Computed values

Within Boltzmann equation in PET-MAD, on a structure that the potential relaxed and DFT didn't, ZnAlAsSe in Pmm2 (temperature: 300) is found to have a coherence (tunnelling) conductivity normalised to total κ<sub>L</sub> at room temperature (BTE, MLIP force constants) of 0.25 %, a Γ<sub>4ph</sub>/Γ<sub>total</sub> of heat-carrying modes (300 K, BTE, ML potential) of 10.0 %, a phonon mean free path at 50% cumulative lattice thermal conductivity at room temperature (BTE, machine-learning potential) of 209.5 nm, a BTE-calculated a-axis lattice thermal conductivity κ<sub>L</sub> at room temperature using a machine learning potential (MLP) of 17.43 W/m·K, a κ<sub>ph</sub>,b (300 K, MLIP + BTE) of 21.34 W/m·K and a c-axis κ<sub>lat</sub> at room temperature from Boltzmann transport with a machine-learned force field of 14.88 W/m·K.
Pd4 Ta1 in #87 was studied in PBEsol, where its theoretical density equals 13.52 g cm⁻³ and its Fermi-level density of states equals 0.86 per eV per atom.